The band of the bend of OH bonded to Hf (one mode per cell) at the reacting site before the step O-H* + InMe3 → O-InMe2* + CH4 on hydroxylated monoclinic HfO₂(-111) slab carrying 2.3 bridging and 2.3 terminal OH groups per square nanometer (in-plane cell area of 1.3 nm²) was studied in DFT (PBEsol) (remark: such values missed their lab check in r2SCAN+rVV10), where its harmonic wavenumber equals 685 cm-1.
Within r2SCAN+rVV10, a loss peak (mostly the O-H stretch of weakly hydrogen-bonded OH bonded to Si) in the infrared difference spectrum (after less before, reacting groups only, field normal to the surface, 20 cm-1 line width) of the step O-SiH2I* + H2O → O-SiH2(OH)* + HI (earlier: SiH2I2 binds at O-H and loses I as HI) on (101)-oriented alpha-cristobalite SiO₂ with 4.9 Q3 Si-OH surface sites per nm² (in-plane cell area of 1.6 nm²) (remark: such values missed their lab check in r2SCAN+rVV10; the product may have lower forms) is found to have a harmonic wavenumber of 3694 cm-1.
The band of the Si-H stretch of SiH bonded to three Si (one mode per cell) at the reacting site before the step O-H* + O-HfCl3* → (O)2HfCl2* + HCl (earlier: HfCl4 binds at O-H and loses Cl as HCl) on dimerized Si(100)-(2×1) slab with one Si–OH and one Si–H bond per dimer (all Si–OH on the same side of the row) (in-plane cell area of 1.2 nm²) was studied in rev-vdW-DF2, where its harmonic wavenumber equals 2111 cm-1.
The band of the bend of OH bonded to Ga and In (mixed with the bend of OH bonded to Ga; the lower in wavenumber of 2 such; one mode per cell) at the reacting site after the step O-AlCl2* + H2O → O-AlCl(OH)* + HCl (earlier: AlCl3 monomer binds at O-H and loses Cl as HCl) on a-InGaZnO₄ with 6.9 surface OH sites per nm² (in-plane cell area of 1.2 nm²) was studied in DFT (PBEsol) (remark: such values missed their lab check in r2SCAN+rVV10; one small patch, and a learned potential made the glass; the product may have lower forms), where its harmonic wavenumber equals 893 cm-1.
Within RPBE at r2SCAN's lattice, the Ge_{Zr}–N_{O} complex in monoclinic zirconia [P2₁/c, monoclinic] (charge +1, at a 3-fold site of O, C1 symmetry, local vibrational mode: the only one, mainly a stretch of O-N) (remark: its lab check passed, but had no case like this) is found to have a harmonic wavenumber of 842 cm-1.
Within rev-vdW-DF2, the band of the twist of NH2 bonded to Hf and Si (mixed with the rock of NH2 bonded to Hf and Si; the lower in wavenumber of 2 such; one mode per cell) at the reacting site before the step N-HfCl(NH2)2* + NH3 → N-Hf(NH2)3* + HCl (earlier: HfCl4 binds at N-H and loses Cl as HCl, then NH3 replaces the grafted group's Cl with NH2, releasing HCl (twice)) on (0001) surface of β-Si₃N₄ bearing 6.0 NH₂ and 6.0 NH per square nanometer (in-plane cell area of 1.5 nm²) (remark: such values missed their lab check in r2SCAN+rVV10) is found to have a harmonic wavenumber of 924 cm-1.
Within r2SCAN+rVV10, the band of the antisymmetric C-H stretch of CH3 bonded to C (2 modes per cell) at the reacting site after the step Pt(MeCp)Me3 → Pt(MeCp)Me2* + Me* on Ru(0001), with a quarter layer of O in hcp hollows (2×2) (1.0 nm² cell) (remark: such values missed their lab check in r2SCAN+rVV10; the product may have lower forms) is found to have a harmonic wavenumber (intensity-weighted mean) of 3104 cm-1, an anharmonic wavenumber (Morse estimate) of 2976 cm-1 and a harmonic wavenumber with D in place of H of 2299 cm-1.
Within HSE06 at r2SCAN's lattice, the C_{N}–C_{N} complex in aluminum nitride (AlN) (charge +4, Cs symmetry, local vibrational mode: the only one, mainly a stretch of C-C) is found to have a harmonic wavenumber of 1906 cm-1.
Within RPBE, the C_{Ge}–Oᵢ complex in germanium (Ge) (at the measured lattice, charge 0, Cs symmetry, local vibrational mode: the highest of 5, an asymmetric Ge-O-Ge stretch) is found to have a harmonic wavenumber (64-site cell, one k-point) of 813 cm-1.
Li on Ga's site next to Mg on Ga's site in wurtzite GaN [P63mc] (charge -1, C1 but nearly Cs symmetry, local vibrational mode: the 4th highest of 5, in a phonon gap) was studied in r2SCAN meta-GGA (remark: its lab check passed, but had no case like this; a nearby empty level may soften the modes too much), where its harmonic wavenumber equals 393 cm-1 and its harmonic wavenumber (⁶Li in place of ⁷Li at the defect's Li) equals 403 cm-1.
The band of the rock of CH3 bonded to Si (mixed with the antisymmetric Si-C stretch of CH3 bonded to Si; Al-O stretch of OH bonded to two Al; the 3rd highest in wavenumber of 3 such; 2 modes per cell) at the reacting site after the step O-H* + SiMe3(NMe2) → O-SiMe3* + HNMe2 on hydroxylated α-Al₂O₃(0001) (15.3 bridging OH/nm²) (in-plane cell area of 1.4 nm²) was studied in DFT (PBEsol) (remark: such values missed their lab check in r2SCAN+rVV10; the product may have lower forms), where its harmonic wavenumber (intensity-weighted mean) equals 638 cm-1.
The band of the scissor of CH2 bonded to C and three Mo (one mode per cell) at the reacting site before the step Et* → CH2=CH2* + H* (earlier: Et is adsorbed alone) on bare Mo(110) (1.1 nm² cell) was studied in DFT (PBEsol) (remark: such values missed their lab check in r2SCAN+rVV10), where its harmonic wavenumber equals 1253 cm-1.
The N_{O}–V_{O} complex in zinc oxide (ZnO) (charge +1, Cs symmetry, local vibrational mode: the highest of 3 found about its light atoms) was studied in HSE06 at r2SCAN's lattice (remark: its lab check passed, but had no case like this), where its harmonic wavenumber equals 717 cm-1.